First-principles data

Calculations on Ce-doped orthorhombic Pbcn HfO2 with 12.5% of cation sites doped (epitaxial constraint: polar phase (111), biaxial strain +2%, orientation of lowest energy for this phase, 1 SQS, Hf28Ce4O64) with r2SCAN+rVV10 (remark: not checked against measurements) yield an energy relative to the polar o-phase (Pca2_1) film of 38.5 meV per formula unit.
Calculations on a surface Al atom (bonded to 7 Al, and to O and C of the adsorbate; 0.3 Å above the adsorbate-free surface's top heavy atom) beside reacted CO2 (split into O (on Al) and CO (on Al)) on pristine Al(111) (at a coverage of 0.91/nm²) with r2SCAN ΔSCF on r2SCAN+rVV10 geometries (remark: its lab check passed, but had no case like this; other products may be lower) yield a binding energy of the Al 2p3/2 photoemission line (zero at the Fermi level, calibrated using one measured line) of 73.40 eV, an Al 2p3/2 chemical shift referenced to the substrate's own Al 2p3/2 line of 0.75 eV, a ΔBE_initial(Al 2p3/2) vs. substrate peak of 0.49 eV and a core-hole screening contribution to the Al 2p3/2 BE shift relative to the substrate signal of 0.26 eV.
With r2SCAN+rVV10, we obtain for the reaction Si-Si + CH3OH → Si-OCH3 + H-Si of one molecule with one Si-Si bond in hydrogenated amorphous SiC with 42 atomic percent hydrogen (simulated as Si40C44H60) (with the molecule sitting beside a chosen 2.47 Å Si–Si bond, before reaction, whose attacked Si is bonded to 3 C and 1 Si and whose leaving Si is bonded to 3 C and 1 Si at 94°, 119° and 126° to it) (remark: the glass is a bond-switching model) a Si···Si separation between the attacked centre and the departing atom of 2.51 Å, a separation between the Si under attack and the incoming molecule's O of 3.11 Å, a distance between the attacking molecule's oxygen and the transferring hydrogen of 0.97 Å and a r(leaving Si···transferred H) of 3.02 Å.
Calculations on the reaction Ru(acac)2(CO)2* → Ru(acac)2(CO)* + CO* on Al-terminated RuAl(100) precovered with 2.5 CH3 per nm² (1.61 nm² cell, acac: acetylacetonate) with r2SCAN+rVV10//rev-vdW-DF2 (remark: the same calculation in rev-vdW-DF2 missed its lab check on clean surfaces' barriers) yield an activation energy (Ea) relative to the adsorbed reactant state of 0.95 eV.
With harmonic transition-state theory on rev-vdW-DF2, we obtain for the elementary step HCHO(ads) → HCO(ads) + H(ads) on Mo(110) at a toluene precoverage of 1.1 nm⁻² (supercell area of 1.75 nm²) (remark: this method missed its lab check on clean surfaces' barriers) a decadic logarithm of the forward rate coefficient in s⁻¹ at 200 °C of 10.0, a decadic logarithm of the forward rate coefficient in s⁻¹ at 300 °C of 10.6, a decadic logarithm of the forward rate coefficient in s⁻¹ at 400 °C of 11.0 and a log10 of the reverse rate constant in s⁻¹ at 300 °C, per site at unit coverages of 5.5.
With PBEsol on HSE06 geometries, we obtain for the (Al_Zr–Y_Zr) defect complex in HfZrO4 (space group Pc, monoclinic) (spin-1/2 center of approximate C1 symmetry in the -1 charge state, polar o-phase, Hf and Zr ordered on alternate (001) planes) (remark: this charge is never the stable one) a total net spin on aluminum atoms of -0.01 electrons, a total net spin on hafnium atoms of -0.01 electrons, a total net spin on oxygen atoms of 1.01 electrons, a total net spin on yttrium atoms of 0.00 electrons and a total net spin on zirconium atoms of 0.00 electrons.
Calculations on the etch reaction SrF2(s) + en(g) → SrF2(en)(g) (en = ethylenediamine) of bulk SrF2 (space group Fm-3m) with ωB97M-V//r2SCAN+rVV10 (remark: only r2SCAN+rVV10 has a lab check's verdict) yield a ΔE_rxn per atom removed (overall reaction) of 3.17 eV.
With HSE06 on r2SCAN geometries, we obtain for diamond (Fd-3m) with Sb on 0.781% of the C sites (1.4×10²¹ cm⁻³) (periodic array of neutral dopants, at the undoped r2SCAN lattice, no spin-orbit coupling) (remark: not checked against measurements) a number of conduction electrons per impurity atom of 1 and a theoretical host Eg without dopants of 5.295 eV.
With DFT (PBEsol), we obtain for VAl3 (space group I4/mmm) (D022 structure, in shear on (001) along [010], other stresses relaxed) a true (Cauchy) shear stress when sheared by 1.4% of 1.50 GPa, a true (Cauchy) shear stress when sheared by 3.5% of 3.72 GPa, a true (Cauchy) shear stress when sheared by 7% of 7.25 GPa, a true (Cauchy) shear stress when sheared by 10.5% of 10.4 GPa, a true (Cauchy) shear stress when sheared by 14% of 13.2 GPa and a true (Cauchy) shear stress when sheared by 17.5% of 15.4 GPa.
Calculations on an F atom (bonded to 3 Ta of the surface; one of 2 alike) of reacted MoF6 (split into F4Mo (on Ta) and 2 × F (on Ta)) on pristine Ta(110) (at a coverage of 0.81/nm²) with PBEsol ΔSCF on r2SCAN+rVV10 geometries (remark: its lab check passed, but had no case like this; other products may be lower) yield a binding energy of the F 1s photoemission line (zero at the Fermi level, calibrated using one measured line) of 685.36 eV.
Calculations on an O atom (bonded to 3 In and 1 Ga; 2.82 Å from the defect) at an O vacancy holding two H (charge +2; as one H on metal and a hydroxyl; the missing O was bonded to 1 In and 2 Ga; nearest metals Ga at 1.8 Å, Ga at 2.0 Å, In at 2.6 Å, In at 3.3 Å and In at 3.3 Å) in non-crystalline In-Ga oxide of metal composition In:Ga = 2:1 with LAK on r2SCAN geometries (remark: such values missed their lab check; a learned potential made the glass; includes a lasting rearrangement of the glass) yield a C_Q(¹⁷O) of -1.52 MHz.
With r2SCAN+rVV10, we obtain for the reaction SiMe3(NMe2) → SiMe3* + NMe2* (dissociative adsorption) on Ir(111) clean surface (1.02 nm² supercell) (remark: a structure isn't fully relaxed) a ΔZPE‡ (transition state minus adsorbed state) of -0.04 eV, a zero-point vibrational energy (ZPVE) correction to the TS energy, relative to the separated reactants of -0.06 eV, a change in the pre-reaction adsorption energy on including ZPE of -0.02 eV and a difference in zero-point energy between the product and the separated reactants (product minus reactants) of -0.04 eV.
Calculations on gas-phase Ni(dmap)2 + CH3 ⟶ Ni(CH3N(CH2)CH2CH(CH3)O)(dmap) + CH4 (dmap: 1-dimethylamino-2-propoxide) with r2SCAN-D4//ωB97X-D3(BJ) (ωB97X-V for some structures) (remark: the same calculation in ωB97M-V missed its lab check on transition metals' reaction enthalpies; spin-contaminated) yield an enthalpy change from reactants to products at 298 K of -86.6 kJ mol⁻¹.
With TASK on r2SCAN geometries, we obtain for Si3Ge (P-4m2) with Ti on 2.08% of the Si sites (7.5×10²⁰ cm⁻³) (ordered alloy, periodic array of neutral dopants, site beside 2 Si and 2 Ge, at the undoped r2SCAN lattice, no spin-orbit coupling) (remark: not checked against measurements) a number of free charge carriers in the host bands per impurity atom of 0.00.
Calculations on Ga substituting for Hf near the a-HfO2/a-InGaZn4O7 interface (site in the amorphous HfO2 film, 2.1 Å off interface 2, CN = 8 (O)) with HSE06 hybrid DFT (remark: one site in one model) yield a total spin magnetisation in charge state +2 of 1 Bohr magnetons, a Ga–O bond length, the shortest bond of the Ga atom, in charge state +2 of 1.950 Å, an intrinsic atomic orbital (IAO) partial charge of Ga in charge state +2 of 0.98 e and a peak single-atom spin from Hirshfeld population analysis, on O, in the +2 charge state of 0.47 Bohr magnetons.
With r2SCAN meta-GGA, we obtain for Ta at the Σ13 (320)[001] STGB in fcc Cu (Cu substitutional site, 1.7 Å off the boundary plane, 1 solute/0.69 nm²) (remark: this method missed its lab check) a segregation energy relative to a substitutional site in bulk Cu (negative = favorable segregation) of -0.30 eV.
With LAK ΔSCF on r2SCAN geometries, we obtain for a Ga atom (with a share of the trapped electrons; neighbours O at 1.91, 1.92 and 1.95 Å; nearest metal Zn at 2.41 Å; 1.73 Å from the defect) at an O vacancy holding one H (charge -1; as H on metal; the missing O was bonded to 2 Ga and 1 Zn; nearest metals Zn at 1.6 Å, Ga at 1.7 Å, Ga at 1.9 Å, Ga at 3.2 Å and Ga at 3.2 Å) in amorphous In-Ga-Zn oxide (In:Ga:Zn = 1:4:1) (remark: not checked against measurements; a learned potential made the glass; metals trap two of the electrons, and in HSE06 such forms are almost never as stable as charge +1; without the cell's charged background, about 0.2 eV higher per unit of positive charge) a Ga 2p chemical shift in binding energy, referenced to the average of all Ga sites in the defect-free film of -0.45 eV.
With LAK with a full core hole on r2SCAN geometries, we obtain for an O atom (neighbours Zn at 2.00 Å (which has 4 O), Zn at 2.01 Å (4 O), In at 2.14 Å (6 O), In at 2.34 Å (6 O)) in amorphous In-Ga-Zn oxide (In:Ga:Zn = 5:1:6) (defect-free, quenched sample 6, 1 eV broadening, energy scale calibrated to ZnO's measured peak) (remark: such values missed their lab check; a learned potential made the glass) an oxygen K-edge photoabsorption onset (defined by σ reaching 0.25 Mb) of 531.82 eV, a center of mass of the O K-edge XAS spectrum between 528 and 548 eV of 538.13 eV, a X-ray absorption peak energy Ep (O K edge, 1st of 2 peaks) of 533.6 eV and an absorption peak position E_peak at the O K edge (peak 2 of 2) of 537.5 eV.
Calculations on Ga on Al's site next to Ga on Al's site in alpha-Al2O3 (space group R-3c) (charge +1, spin 1/2, about C1 symmetry, nucleus: O with 4 Al at 1.89 to 2.08 Å, 2.42 Å from the atom with the most spin) with r2SCAN on HSE06 geometries (remark: in a test radical the isotropic part was over 25% off the all-electron value) yield an a_iso(¹⁷O) of -39.1 MHz and an A_dip(¹⁷O) (A∥ = A_iso + 2A_dip) of -41.3 MHz.
With HSE06 on r2SCAN geometries, we obtain for an O atom (bonded to 1 Ga and 2 Zn; 3.50 Å from the defect) at an O vacancy (charge +2; the missing O was bonded to 2 In and 1 Zn; nearest metals In at 2.2 Å, In at 2.3 Å, Zn at 2.5 Å, Zn at 2.9 Å and Ga at 3.5 Å) in amorphous InGaZnO_x (In/Ga/Zn molar ratio 2/1/2) (remark: such values missed their lab check; a learned potential made the glass) a C_Q(¹⁷O) of 4.34 MHz.
With LDA on r2SCAN+rVV10 geometries, we obtain for a slab model of the monoclinic Hf0.5Zr0.5O2 (-111) surface (P21/c, free-standing, 6 cation layers) (Hf and Zr in alternate planes, with 2 H2O taken up on each face, doped with 1 Ge for Hf per 44 Å² cell, dopants in the middle layers) (remark: not checked against measurements) a solution energy E_sol of Ge from rutile-type GeO2, with release of monoclinic HfO2 of 1.061 eV per Ge.
Calculations on the reaction Si-O + H2 → Si-H + H-O of one molecule with one Si-O bond in amorphous phase of Hf2Si2O5N2 (one representative site, d(Si–O) = 1.63 Å, ∠Si–O–Si = 132°, attacked Si bound to 1 O + 3 N, leaving O to 2 Si) with PBE0-D3(BJ) on r2SCAN+rVV10 geometries (remark: a learned potential made the glass; the attacked bond doesn't fully break) yield a theoretical cell bandgap at the Γ point after the reaction of 4.56 eV.
With ωB97X-D3(BJ), we obtain for the prereaction complex for gas-phase formation of RuO(HCOO)F3 and HF from RuOF4 and HCOOH by protonolysis (spin-zero state) an entropy difference ΔS vs. free reactants (298 K, 1 bar) of -166.8 J/(mol K) and a Hirshfeld fragment charge (first reactant) of -0.15 e.
With HSE06 ΔSCF on r2SCAN geometries, we obtain for an O atom (neighbours Ga at 1.88 Å (which has 4 O), Zn at 2.01 Å (4 O), Zn at 2.03 Å (4 O), Zn at 2.03 Å (4 O)) in non-crystalline Ga-Zn oxide of metal composition Ga:Zn = 2:1 (melt-quench model no. 4, without defects) (remark: not checked against measurements; a learned potential made the glass) an O 1s chemical shift in binding energy, referenced to the average of all O sites in the defect-free film of 0.26 eV.